Q: What does HSE06 on r2SCAN geometries give for an O atom (bonded to 2 In, 1 Ga and 1 Zn at 1.84 to 2.34 Å) in amorphous phase of In-Ga-Zn-O with 2:2:1 cation stoichiometry (defect-free, quenched sample 1) (remark: such values missed their lab check; a learned potential made the glass)?
A: The ¹⁷O C_Q is 3.56 MHz.

Task: estimate the PBE0-D3(BJ)/SMD//B3LYP-D4 with no outer waters result for the aqueous conversion of [La(NH3)(H2O)7]³⁺ (square antiprismatic, singlet) to [La(NH3)(H2O)9]³⁺ (bicapped square antiprismatic, singlet) (balanced by liquid water) (remark: not checked against measurements).
Answer: Gibbs energy change under standard-state conditions at 25 °C 28.0 kJ/mol

Q: What does r2SCAN+rVV10//rev-vdW-DF2 give for the reaction Ru(EtCp)2* + O* → Ru(cyclo[C(CHCH3)CHCHCHCH])(EtCp)* + OH* on Ru(10-11) (remark: this method puts whole depositions too far uphill)?
A: The reaction energy E_rxn, non-interacting separate adsorbates is -2.60 eV.

Q: What does hybrid DFT (HSE06) give for an O atom (bonded to 1 Zn at 1.93 Å, 1 In at 2.08 Å and 1 Hf at 2.13 Å; 1.5 Å into the amorphous InGaZnO4 from the interface) in a stack of all-amorphous HfO2-on-InGaZnO4 stack (remark: one small model of the interface)?
A: The ground-state intrinsic atomic orbital charge q_IAO of O is -0.98 e.